r2SCAN ΔSCF on HSE06 geometries run on o-phase Hf0.5Zr0.5O2(100) on an amorphous SiO2 layer, Zr atom (bonded to 1 F at 2.13 Å and 6 O at 2.13 to 2.34 Å; bonded to the added F; 1.6 Å into the orthorhombic Hf0.5Zr0.5O2 from the interface) at an O vacancy with added F (charge 0; spin moment 1 μB; 0.7 Å into the orthorhombic Hf0.5Zr0.5O2 from the interface) in a stack (remark: atoms' shifts narrowly missed their lab check; one small model of the interface; the alloy is an ordered stand-in; the mean of any spin-split line) finished: Zr 3d core-level shift vs. the average line in pristine orthorhombic Hf0.5Zr0.5O2 = -1.55 eV